rMS-RPBEl run on cubic AgAl (space group Fd-3m, cubic), substitutional Zn on the Al site, site fraction 1/16 (remark: doubtful: it includes the strain energy of another functional's geometry) finished: energy of substitution = 0.15 eV
PET-OMat-S (machine-learned potential) run on cubic Co3In7 (space group Im-3m, cubic), neutral In vacancy defect (4-fold site), indium-rich, 40 atoms/cell finished: energy of formation = 1.99 eV
GGA-PBEsol run on rhombohedral Hf5N4 (space group R-3m, rhombohedral), substitutional C on the N site (site 2 of 2), site fraction 1/16 finished: energy of substitution = 1.39 eV
r2SCAN meta-GGA run on tetragonal Nb4ZnSi (space group P4/mcc, tetragonal), substitutional Al on the Si site, site fraction 1/4 finished: lattice constant a = 6.247 Å, unit-cell parameter c = 5.113 Å, avg. dopant–NN distance (10 neighbors) = 2.655 Å, change in average atomic volume = 0.790 %
r2SCAN meta-GGA run on rhombohedral CaZn2TeO6 (space group R3, rhombohedral), substitutional Cu on the Zn site (site 1 of 2), site fraction 1/8 finished: theoretical largest energy gap near the Fermi level = 1.161 eV, theoretical HOMO-LUMO gap = 1.161 eV
HSE06 hybrid DFT run on monoclinic La2Y2Sc2O9 (space group Cm, monoclinic), neutral Sc-on-Y antisite (7-fold site), 30-atom supercell, elemental reference states (remark: doubtful: it includes the strain energy of another functional's geometry) finished: energy of formation = -0.25 eV
r2SCAN meta-GGA run on MgB2S4 (space group I4/m) finished: hole effective mass m_h* harmonically averaged over directions = 0.666 m_e
HSE06 hybrid DFT run on Hf2SnS5Se, substitutional Zr on the Hf site (next to 6 S) in a sheet, site fraction 1/6 finished: electron affinity = 5.33 eV
GGA-PBEsol run on tetragonal Y2Pd2In (space group P4/mbm, tetragonal), substitutional Ni on the Pd site, site fraction 1/12 finished: energy of substitution = 0.96 eV
MACE-MPA-0 (machine-learned potential) run on cubic MgRhCoSi (space group F-43m, cubic) finished: lowest optical phonon frequency at Γ (imaginary shown as negative) = 201.5 cm^-1
r2SCAN meta-GGA run on orthorhombic Zr4CO (space group Pnc2, orthorhombic), neutral O vacancy defect, 24-atom host supercell finished: average outward displacement of the defect's nearest neighbors = 0.052 Å, maximum displacement of a host atom from its unrelaxed position = 0.079 Å
r2SCAN+rVV10 run on monoclinic ferric titanate (space group C2/c, monoclinic), substitutional vanadium on the Ti site, site fraction 1/4 finished: energy of substitution = 2.14 eV
HSE06 hybrid DFT run on Ba8N4BrClI2 (space group P2/m) finished: atomic volume = 30.1 Å³/atom
r2SCAN+D3(BJ) run on rhombohedral Sr4Te3 (space group R-3m, rhombohedral), neutral Te vacancy defect (site 2 of 2), strontium-rich, 28 atoms/cell finished: energy of formation = 0.59 eV
HSEsol run on cubic Zr3TaN (space group Pm-3m, cubic) finished: theoretical band gap = 0.00 eV
GGA-PBEsol run on Ti2Pd3Ag (space group P4mm) finished: density of electronic states g(E) within roughly 0.4 eV on either side of the Fermi level = 0.564 states/eV per atom
rMS-RPBEl run on rhombohedral Ti2WTa2C5 (space group R-3m, rhombohedral) finished: density of electronic states g(E) within roughly 0.4 eV on either side of the Fermi level = 0.312 states/eV per atom
GGA-PBEsol run on cubic TiRuRhAl (space group F-43m, cubic), substitutional Zn on the Al site, site fraction 1/8 finished: density of electronic states g(E) within roughly 0.4 eV on either side of the Fermi level = 0.252 states/eV per atom
optB88-vdW run on tetragonal MgFe4Sn6(100) surface (space group I-42m, tetragonal), 9.8 Å thick film finished: work function φ = 4.15 eV
HSE06 hybrid DFT run on Rb2AuCuTe2, film, in (100) orientation,, slab thickness of about 8 Å, surface indexed in the ordered cell finished: optical absorption of the free-standing film at λ = 193 nm = 12.59 %
MGGAC run on cubic RhNiAuIn (space group F-43m, cubic), neutral Au vacancy defect, 32-atom host supercell finished: density of electronic states g(E) within roughly 0.4 eV on either side of the Fermi level = 0.692 states/eV per atom
r2SCAN+SOC run on Mg3BN3 (space group P4/mmm), C substituting for N (6-fold site), 1 in 24 finished: total magnetic moment per cell = 1 μB, maximum spin magnetic moment on a single atom = 0.285 μB, largest single-atom μ_orb (magnitude) = 0.003 μB
r2SCAN meta-GGA run on tetragonal TaCu2Al (space group P4mm, tetragonal) finished: lattice constant a = 2.823 Å, unit-cell parameter c = 6.948 Å
GGA-PBEsol run on monoclinic Sr3Zn2Sn4 (space group C2/m, monoclinic) finished: bulk elastic modulus = 44 GPa
r2SCAN+D3(BJ) run on tetragonal Cu2ZnO4 (space group I41/amd, tetragonal) (remark: not the ground state) finished: maximum spin magnetic moment on a single atom = 1.032 μB
vdW-DF2 run on trigonal Ba2MgF6(10-10) surface (space group P-3m1, trigonal), 5.0 Å thick film (remark: doubtful: the result may have an error that comes from the set-up or the analysis) finished: theoretical band gap = 4.23 eV
r2SCAN meta-GGA run on orthorhombic Sr2IrO3(100) surface (space group Immm, orthorhombic), 5.5 Å thick film finished: density of electronic states g(E) within roughly 0.2 eV on either side of the Fermi level = 0.577 states/eV per atom
r2SCAN meta-GGA run on BaGdO3 (space group R-3c), (10-10) surface, 5.3 Å film finished: maximum spin magnetic moment on a single atom = 6.711 μB
GGA-PBEsol run on rhombohedral Ba3Y4O9 (space group R3, rhombohedral), substitutional Pb on the Y site (site 2 of 4), site fraction 1/8 finished: lattice constant a = 6.072 Å, unit-cell parameter c = 25.36 Å, avg. dopant–NN distance (6 neighbors) = 2.441 Å, change in average atomic volume = 1.117 %
r2SCAN meta-GGA run on orthorhombic Nb5Ru6Pd(001) surface (space group Immm, orthorhombic), 12.7 Å thick film finished: nearest-neighbor distance averaged over all atoms = 2.614 Å, film thickness (nucleus to nucleus) = 11.15 Å, closest atom–atom distance = 2.484 Å
HSE06 hybrid DFT run on Hg3ZnSTe3 (space group R3m), In substituting for Zn, 1 in 4 finished: theoretical largest energy gap near the Fermi level = 0.347 eV, theoretical HOMO-LUMO gap = 0.000 eV
GGA-PBEsol run on tetragonal Ti2IrGe2(100) surface (space group P4/mnc, tetragonal), 9.6 Å thick film finished: surface energy per unit area = 1.73 J/m²